When the bond-breaking step MoOCl$_{4}$* → MoOCl$_{3}$* + Cl* on hydrogen-precovered molybdenum (321), 10.8 H nm⁻² (1.11 nm² cell) is calculated with rev-vdW-DF2, the TS Mo···Cl distance (bond cleavage) is 2.96 Å, the transition-state imaginary-mode wavenumber with immobile slab atoms, sign dropped is 59 cm^-1, the net adsorbate charge at the transition state from Bader analysis is -2.04 e and the ZPE(TS) − ZPE(reactant state) is -0.01 eV.
When the hcp Ru(0001) / 1 atomic plane of bcc Mo(110) / hcp Ru(0001) junction (listed from the bottom up, matched at 15:14:15 surface cells, strained by up to 1.8%, each crystal's close-packed rows turned from the last one's by 11° then 11°) is calculated with RPBE (remark: the same calculation in r2SCAN missed its lab check; an idealized interface; a layer is distorted or partly rebuilt), the W$_{ad}$ of the Mo/upper Ru interface is 4.82 J/m2.
When the reaction Al(CH3CH(CH2)CH3)2(CH2CHCH2)* → Al(CH3CH(CH2)CH3)2* + CH2CHCH2* on Al/Rh-terminated RhAl(110) is calculated with RPBE//rev-vdW-DF2 (remark: a bond is so stretched that an adsorbate may be little more than its pieces; the barrier may be far too high, as the path may not begin at the reactant's lowest pose; the path may not begin at the reactant's pose; no saddle was found on the path), the peak energy of the proposed reaction pathway with respect to the adsorbed reactant is 0.52 eV.
We ran transition-state theory on rev-vdW-DF2//r2SCAN+rVV10 on the reaction O-[C6H15Si]* + HfCp(NMe2)3 → O-Hf(C5H5)(NMe2)2* + [C6H15Si]NMe2 (HfCp(NMe2)3 = (cyclopentadienyl)tris(dimethylamido)hafnium) at a full inhibitor layer of butyl(dimethylamino)dimethylsilane (bound by SiMe2(nBu)(NMe2) + H* → SiC6H15* + C2H7N; 2.1 per nm²), less one molecule per cell, on a-SiO$_{2}$ with an OH site density of 4.1 sites/nm² (1.45 nm² cell, gas at 10 Pa) (remark: not checked against measurements; from a constrained structure, not a true saddle; one patch of a glass that a learned potential made; the slab has a lower form; with estimated vibrations) and found that its log10 of the forward rate constant from the adsorbed state (s⁻¹) at 250 °C is -6.8.
We ran rev-vdW-DF2 on a single W adatom on monolayer h-BN (unreacted with the surface) (remark: the same calculation in r2SCAN+rVV10 missed its lab check) and found that its −E$_{ads}$, relative to the free atom (positive for stable adsorption) is 0.35 eV.
We ran HSE06 on r2SCAN geometries on an O atom (bonded to 1 In and 2 Ga; 3.62 Å from the defect) at interstitial H (charge +1; as a hydroxyl; nearest metals Ga at 2.3 Å, Ga at 2.4 Å, Ga at 2.5 Å, In at 3.1 Å and In at 3.2 Å) in amorphous In-Ga-O with In:Ga = 1:5 (remark: such values missed their lab check; a learned potential made the glass) and found that its ¹⁷O quadrupolar coupling constant C_Q is 5.83 MHz.
We ran B2GP-PLYP-D3(BJ)//ωB97X-D3(BJ) on the gas-phase dissociative ionization e⁻ + GeMe3(dmae) → GeMe3⁺ + dmae + 2 e⁻ (dmae: 2-dimethylaminoethoxo) (remark: not checked against measurements) and found that its 0 K thermochemical threshold energy is 10.40 eV.
We ran ωB97M-V//ωB97X-D3(BJ) on the gas-phase dissociation AlCl(OSiMe3)⁻ → Al(OSiMe3) + Cl⁻ (remark: not checked against measurements) and found that its dissociation energy at 0 K is 1.42 eV.
We ran a collision-limit estimate on r2SCAN-D4//PBE0-D3(BJ) on the gas-phase reaction Ba(EtCp)2 → Ba(EtCp) + EtCp (remark: not checked against measurements) and found that its log10 of the upper limit to the high-pressure-limit rate constant (s⁻¹) at 200 °C is -18.6, its log10 of the upper limit to the high-pressure-limit rate constant (s⁻¹) at 300 °C is -11.7 and its log10 of the upper limit to the high-pressure-limit rate constant (s⁻¹) at 400 °C is -6.9.
We ran scalar-relativistic LDA on an isolated pair of neutral Ti and In atoms (lowest electronic state found, relative to the separate atoms) (remark: not checked against measurements) and found that its V(r = 1.2 Å) is 64.56 eV, its V(r = 1.3 Å) is 42.83 eV, its V(r = 1.4 Å) is 28.37 eV, its V(r = 1.5 Å) is 18.74 eV, its V(r = 1.6 Å) is 12.09 eV and its V(r = 1.8 Å) is 4.462 eV.
When gaseous VF4 (name: vanadium tetrafluoride) is calculated with ωB97M-V without VV10//ωB97X-D3(BJ) (remark: not checked against measurements; a structure keeps a stray imaginary mode), the isotropic static electronic polarizability is 5.00 Å^3.
We ran transition-state theory on rev-vdW-DF2//r2SCAN+rVV10 on the reaction O-H* + HfCp(NMe2)3 → O-Hf(NMe2)3* + CpH (first ligand exchange) on hydroxylated monoclinic HfO2(-111), with 2.3 terminal OH and 2.3 bridging OH per nm² (1.31 nm² cell) (remark: r2SCAN+rVV10 missed its lab check on barriers; a higher saddle may lie on the way; a lower path may exist) and found that its log10 of the surface reaction rate constant in s⁻¹, starting from the adsorbed state, at 100 °C is 5.8, its log10 of the surface reaction rate constant in s⁻¹, starting from the adsorbed state, at 200 °C is 7.3, its log10 of the surface reaction rate constant in s⁻¹, starting from the adsorbed state, at 300 °C is 8.3 and its log10 of the surface reaction rate constant in s⁻¹, starting from the adsorbed state, at 400 °C is 8.9.
We ran detailed balance with unit sticking on RPBE//rev-vdW-DF2 on CH$_{3}$NH$_{2}$ adsorbed on CoSi$_{2}$(110) exposing both Co and Si atoms (remark: the same calculation in rev-vdW-DF2 missed its lab check on binding energies) and found that its common logarithm of the desorption rate coefficient k$_{des}$ in s⁻¹ at 200 °C is 10.8, its common logarithm of the desorption rate coefficient k$_{des}$ in s⁻¹ at 300 °C is 11.8 and its common logarithm of the desorption rate coefficient k$_{des}$ in s⁻¹ at 400 °C is 12.5.
We ran ωB97X-D3(BJ) on gaseous GaMe2(NH2) (name: amidodimethylgallium) and found that its ZPE is 2.651 eV.
We ran r2SCAN on an O atom (bonded to 4 In; 3.62 Å from the defect) at an O vacancy holding two H (charge 0; as two H on metals; the missing O was bonded to 2 In and 2 Ga; nearest metals Ga at 2.1 Å, In at 2.1 Å, Ga at 2.2 Å, In at 2.5 Å and Ga at 3.3 Å) in amorphous In-Ga-O with In:Ga = 3:1 (remark: not checked against measurements; a learned potential made the glass; with the core hole its sign may differ) and found that its initial-state contribution to the O 1s binding energy shift from the average over O atoms in the defect-free film is -0.02 eV and its initial-state ΔBE(O 1s) vs. the same atom without the defect is -0.01 eV.
We ran a collision-limit estimate on ωB97M(2)//PBE0-D3(BJ) with Lindemann falloff on the gas-phase reaction cyclo[C(CCH)CHCHCHCHCH] → cyclo[C(CCH)CHCHCCHCH] + H (remark: not checked against measurements) and found that its lg(k$_{upper}$ / s⁻¹) at 300 °C, 100 Pa of N$_{2}$ is -26.5.
When the aqueous reaction H2O2 + Zn(OH)(OIn(OH)2(H2O))(H2O)2 → Zn(OH)(OOH)(H2O)2 + In(OH)3(H2O) (undissociated molecules at 1 mol/L in pure water, no explicit solvent) is calculated with PBE0-D3(BJ)/SMD//B3LYP-D4 (remark: checked against only a few measurements), the Gibbs free energy change for the reaction at 25 °C is 68.3 kJ/mol.
We ran r2SCAN+rVV10 on one N2 molecule in hydrogenated amorphous silicon carbonitride (SiCN:H) with 21% H (modelled as Si46N32C26H28) (at one cell's bottleneck, in a ring of 11 Si, 5 C and 6 N atoms, centred 1.77 Å from the nearest atom of the undisturbed glass, closest contact N to H 2.08 Å) (remark: not checked against measurements; the glass is a bond-switching model; for the intact gas, which may also react with the glass; counted from a lower form of the glass; the top is approximate, as no saddle converged) and found that its diffusion activation energy E$_{D}$ (maximum along the most favourable pathway through the glass, measured from the most stable site) is 0.88 eV.
When an O atom (bonded to 2 In and 1 Ga; 3.89 Å from the defect) at an O vacancy (charge +2; the missing O was bonded to 1 Ga and 2 Zn; nearest metals Zn at 2.2 Å, Ga at 2.5 Å, Zn at 2.8 Å, Ga at 3.1 Å and Ga at 3.5 Å) in amorphous InGaZnO4 is calculated with r2SCAN (remark: not checked against measurements; a learned potential made the glass; without the cell's charged background, about 0.2 eV higher per unit of positive charge; with the core hole its sign may differ), the initial-state contribution to the O 1s binding energy shift from the average over O atoms in the defect-free film is -0.37 eV and the initial-state ΔBE(O 1s) vs. the same atom without the defect is 0.16 eV.
We ran r2SCAN on a Ga atom (bonded to 4 O; 3.64 Å from the defect) at an O vacancy holding one H (charge -1; as H on metal; the missing O was bonded to 1 Ga and 3 Zn; nearest metals Ga at 1.7 Å, Zn at 2.0 Å, Zn at 2.7 Å, Zn at 3.1 Å and Zn at 3.2 Å) in In-Ga-Zn oxide (amorphous, 1:3:6 metal atomic ratio) (remark: such values missed their lab check; a learned potential made the glass; it may ionize in a larger cell; metals trap two of the electrons, and in HSE06 such forms are almost never as stable as charge +1) and found that its ⁷¹Ga QCC (C_Q) is -13.4 MHz and its quadrupolar asymmetry parameter η$_{Q}$ is 0.73.
We ran transition-state theory on optB88-vdW//r2SCAN+rVV10 on the reaction [C5H6N]* + Ru(tmm)(CO)3 → [C5H6N]Ru(tmm)(CO)2* + CO (Ru(tmm)(CO)3 = tricarbonyl(trimethylenemethane)ruthenium) at a full inhibitor layer of pyridine (bound by pyridine + H* → C5H6N*; 1.4 per nm²) on a-TiO$_{2}$ with an OH site density of 4.1 sites/nm² (1.46 nm² cell, gas at 10 Pa) (remark: not checked against measurements; a product has no bond to the surface, and might desorb; from a constrained structure, not a true saddle; one patch of a glass that a learned potential made; other bonds change too; the reference layer relaxed to a lower form; with estimated vibrations) and found that its log10 of the net rate per site in s⁻¹ at 150 °C, ignoring competing reactions is -19.0, its log10 of the net rate per site in s⁻¹ at 250 °C, ignoring competing reactions is -15.5 and its log10 of the net rate per site in s⁻¹ at 350 °C, ignoring competing reactions is -13.0.
We ran r2SCAN+rVV10 with PBEsol's Born charges and ε∞ on CaHfO$_{3}$ perovskite ((110) film at +2% biaxial strain, space group Pnma, pseudocubic axes a ≤ b, single domain at 0 K and fixed strain) (remark: not checked against measurements) and found that its directionally averaged static relative permittivity ε$_{r}$ is 32.2, its zero-frequency dielectric constant for E ⊥ film plane is 24.1, its ε$_{s}$ along a is 23.7, its b-axis static dielectric constant is 23.7 and its c-axis static dielectric constant is 49.1.
We ran detailed balance with unit sticking on r2SCAN+rVV10//rev-vdW-DF2 on CH$_{4}$(ads) on Ir(111) (remark: the same calculation in rev-vdW-DF2 missed its lab check on binding energies) and found that its common logarithm of the desorption rate coefficient k$_{des}$ in s⁻¹ at 200 °C is 10.9, its common logarithm of the desorption rate coefficient k$_{des}$ in s⁻¹ at 300 °C is 11.0 and its common logarithm of the desorption rate coefficient k$_{des}$ in s⁻¹ at 400 °C is 11.1.
When the aqueous cleavage of the Ge-Ge bond of Ge(GeH3)(OH)2-GeH3 (a cluster model of germanium) by H2F3⁻ (3 further explicit waters, etchant at 1 mol/L, associative path) is calculated with ωB97M-V/C-PCM//B3LYP-D4 (remark: this method missed its lab check; the change with temperature is unreliable; ωB97M-V's barriers for Ge and SiGe are far above those from measured etch rates), the decadic logarithm of the Eyring–Polanyi rate per bond in s⁻¹ at 80 °C with etchant at 1 mol dm⁻³ is -6.2.